DFT results

We ran WC on ordered CuS0.5Se0.5 [#156] and found that its volume is 18.7 Å³ per atom.